Formula	System	Functional	Remark	Result
SiHOC(CH3)(CHC(CH3)(O))(ads) → SiOC(CH3)(CHC(CH3)(O))(ads) + H(ads) on Cu(111)	-	r2SCAN+rVV10//rev-vdW-DF2	not checked against measurements	ΔE of reaction with adsorbates at infinite separation 0.15 eV
N on O's site in amorphous In-Ga-Zn oxide (In:Ga:Zn = 2:2:1)	at an O site originally bonded to Ga at 1.83 Å, Zn at 1.99 Å, In at 2.18 Å, Fermi level at the conduction band minimum, against ½N2 and ½O2	DD-PBE0	a learned potential made the glass; not checked against measurements, and a related check on crystals missed; a single hole may be bound too weakly; one site in one model	energy of formation for charge state 0 4.83 eV